When PdAs2 in C2/c is calculated with PET-OMat-S (machine-learned potential) (remark: without LO-TO splitting), the highest-frequency Γ mode without LO–TO splitting is 249 cm^-1.